Simulation summary

r²SCAN+rVV10 run on Si(100)(2×1) with two H atoms per dimer (one on each Si), etch step (*Si)2(*SiH)SiH + I(g) → (*Si)2(*SiH)Si• + HI(g) (I• taking H), in-plane cell area of 1.18 nm² (remark: the saddle covers only part of the step) finished: I-H distance at the transition state (a bond that the reaction forms) = 2.40 Å, scissile Si–H bond length in the transition structure = 1.52 angstrom